{"formula": "Ga0.75Sc0.25N (wurtzite), Lu content 2.08% of cation sites", "case": "fully relaxed Ga35Sc12LuN48 supercell, one special quasi-random structure", "xc": "r2SCAN+rVV10", "density [g cm⁻³]": 5.475, "ω_eff,⊥ of the polar phonons (⊥ c) [cm⁻¹]": 541, "c-axis effective polar phonon wavenumber [cm⁻¹]": 475}
{"formula": "AlN (wurtzite), Mg content 16.7% and Ta content 8.33% of cation sites", "case": "(0001) film, -1% biaxial strain, one Al36Mg8Ta4N48 SQS", "xc": "r2SCAN+rVV10", "density [g cm⁻³]": 4.080, "ω_eff,⊥ of the polar phonons (⊥ c) [cm⁻¹]": 647, "c-axis effective polar phonon wavenumber [cm⁻¹]": 584}
{"formula": "t-phase ZrO2 (space group P42/nmc) with 6.25 cation% Ce", "case": "coherent with the (111) plane of the polar phase at -1% biaxial strain, in its own most stable orientation, one SQS supercell (Zr30Ce2O64)", "xc": "r2SCAN+rVV10", "density [g cm⁻³]": 6.198, "effective polar-mode frequency [cm⁻¹]": 211}
{"formula": "P42/nmc tetragonal Hf0.5Zr0.5O2, Eu on 18.8% of cation sites, compensating O vacancies on 4.69% of O sites", "case": "fully relaxed Hf13Zr13Eu6O61 supercell, one special quasi-random structure", "xc": "r2SCAN+rVV10", "remark": "the tetragonal cell is distorted, and is tetragonal only on average; nearer to cubic than to tetragonal", "density [g cm⁻³]": 8.176, "effective polar-mode frequency [cm⁻¹]": 247}
{"formula": "monoclinic (P21/c) HfO2 with Nd on 6.25% of the cation sites and compensating vacancies on 1.56% of the O sites", "case": "stress-free, one quasi-random Hf30Nd2O63 cell", "xc": "r2SCAN+rVV10", "density [g cm⁻³]": 9.935, "effective polar-mode frequency [cm⁻¹]": 335}
{"formula": "HfO2:(Al,Ta) in the polar Pca2₁ phase, on 12.5% and 12.5% of cation sites respectively", "case": "fully relaxed Hf24Al4Ta4O64 supercell, one special quasi-random structure", "xc": "r2SCAN+rVV10", "density [g cm⁻³]": 9.767, "effective polar-mode frequency [cm⁻¹]": 293}
{"formula": "Hf0.5Zr0.5O2 in the polar orthorhombic Pca2_1 structure doped with Ge at 3.12% of cation sites and containing uncompensated O vacancies at 3.12% of O sites", "case": "fully relaxed Zr16Hf15GeO62 supercell, one special quasi-random structure", "xc": "r2SCAN+rVV10", "density [g cm⁻³]": 8.038, "effective polar-mode frequency [cm⁻¹]": 307}
{"formula": "O-deficient, Lu-doped monoclinic Hf0.5Zr0.5O2 (P21/c), 6.25% of cation sites holding Lu and 1.56% of O sites empty for charge neutrality", "case": "coherent with the (111) plane of the polar phase at 0% biaxial strain, in its own most stable orientation, one SQS supercell (Hf15Zr15Lu2O63)", "xc": "r2SCAN+rVV10", "remark": "the monoclinic phase is strongly distorted", "density [g cm⁻³]": 7.922, "effective polar-mode frequency [cm⁻¹]": 276}
{"formula": "O-deficient, Be-doped monoclinic ZrO2 (P21/c), 6.25% of cation sites holding Be and 3.12% of O sites empty for charge neutrality", "case": "fully relaxed Zr30Be2O62 supercell, one special quasi-random structure", "xc": "r2SCAN+rVV10", "density [g cm⁻³]": 5.544, "effective polar-mode frequency [cm⁻¹]": 358}
{"formula": "solid Zr(C5H15N2Si)3Cl (C5H15N2Si has SMILES CN(C)[N-][Si](C)(C)C)", "case": "molecular crystal, space group P21/c, 4 formula units per primitive cell", "xc": "rev-vdW-DF2", "density [g cm⁻³]": 1.226, "lattice constant along the unique axis [Å]": 10.171}
{"formula": "cation–anion co-doped tetragonal HfO2 (P42/nmc) with Ta on 12.5% of cation sites and N on 6.25% of anion sites", "case": "fully relaxed Hf28Ta4O60N4 supercell, one special quasi-random structure", "xc": "r2SCAN+rVV10", "remark": "the tetragonal cell is distorted, and is tetragonal only on average", "density [g cm⁻³]": 10.520, "effective polar-mode frequency [cm⁻¹]": 251}
{"formula": "solid Ga2(NMe2)4(Me)2", "case": "molecular crystal, space group P21/c, 4 formula units per primitive cell, an ordered model of a disordered crystal", "xc": "rev-vdW-DF2", "density [g cm⁻³]": 1.434, "lattice constant along the unique axis [Å]": 15.182, "wavenumber of the lowest-lying optical phonon at the Brillouin zone center [cm⁻¹]": 21}